Computed values

gas-phase intermediate on the protolysis route from SiH2INH2 + NH3 to SiH2(NH2)2 + HI, S = 0, reacting bonds present: only the original H-N and the newly formed Si-N
functional: r²SCAN-D4//ωB97X-D3(BJ)
remark: not checked against measurements
relative enthalpy ΔH at 298 K (isolated reactants taken as zero): -3.3 kJ/mol

TiSi2 (Fddd), free-standing 1.24 nm thick (111) film, with a the shortest axis and c the longest, 20 atomic layers, both faces Si-terminated and cut 0.28 Å above the next Si layer, with 4.4 O atoms/nm² adsorbed in an ordered layer on the top face, 300 K, current along [10-1]
functional: RPBE on rescaled r²SCAN geometries
remark: not checked against measurements; partly reconstructed from the ideal cut
ballistic electrical conductance per unit transverse length: 5.74 G₀/nm
G_ballistic/A: 0.355 ×10¹⁵ S/m²
conductance per unit cross section relative to bulk in the ballistic limit: 0.617
conductivity normalised by its bulk value at the same constant τ: 0.317

amorphous form of InGaZnO4, In atom (bonded to 5 O; to 6 O without the defect; 2.53 Å from the defect) at an O vacancy holding one H (charge -1; as H on metal; the missing O was bonded to 3 In and 1 Zn; nearest metals In at 1.7 Å, Zn at 1.7 Å, In at 2.1 Å, In at 2.5 Å and Ga at 3.6 Å)
functional: r2SCAN
remark: such values missed their lab check, which had only other elements; a learned potential made the glass; it may ionize in a larger cell; metals trap two of the electrons, and in HSE06 such forms are almost never as stable as charge +1
nuclear quadrupole interaction constant C_Q(¹¹⁵In): 147 MHz
η (EFG): 0.87

the gas-phase dissociative ionization e⁻ + SeMe(NiPr2) → SeMe + NiPr2⁺ (rearranged) + 2 e⁻
functional: CCSD(T)//ωB97X-D3(BJ)
remark: not checked against measurements
thermochemical onset at 0 K: 6.69 eV

inward hopping of N atoms at the IrAl(110) surface with Al/Ir termination, 3 N adatoms per cell (5.9 per nm²), the least tightly bound one going from its lowest-energy adsorbed state to its lowest-energy absorbed state up to 2.15 Å deep, the rest staying on the surface
functional: rev-vdW-DF2
remark: not checked against measurements; the layer reconstructs the surface, and other reconstructions may be lower; metastable, as a structure with two adatoms bonded lies lower; a lower route may have been missed; the saddle leads to a state with another adatom moved
energy barrier for the entire pathway, neglecting zero-point vibrational energy: 1.78 eV
barrier zero-point correction ΔZPE: -0.01 eV
pre-exponential factor k_0 of the rate coefficient at 300 °C: 6e+12 s⁻¹

amorphous ternary oxide containing gallium and zinc in a mole ratio of 2 to 1, Ga atom (bonded to 4 O; 3.62 Å from the defect) at an O vacancy (charge 0; the missing O was bonded to 2 Ga and 1 Zn; nearest metals Ga at 1.2 Å, Ga at 1.5 Å, Zn at 2.7 Å, Ga at 3.5 Å and Zn at 3.6 Å)
functional: LAK on r²SCAN geometries
remark: such values missed their lab check; a learned potential made the glass; includes a lasting rearrangement of the glass
quadrupole interaction constant C_Q of the ⁷¹Ga nucleus: -28.9 MHz

cyclo[C(CHO)CHCHCHCH]* + O* → cyclo[C(CO)CHCHCHCH]* + OH* on Pt(111)
functional: optB88-vdW//rev-vdW-DF2
remark: the same calculation in rev-vdW-DF2 missed its lab check
barrier height from the separately adsorbed reactants: 1.33 eV

Mo3Si (Pm-3n), Cl trapped at a vacancy of Si, Cl next to 12 Mo, including the vacancy's formation, Cl taken from HCl with release of H2, removed Si referred to the pure element
functional: r²SCAN+rVV10 on rescaled r²SCAN geometries
remark: not checked against measurements
dissolution energy neglecting zero-point vibrations: 5.97 eV
heat of solution with the ZPE correction calculated in r2SCAN: 5.95 eV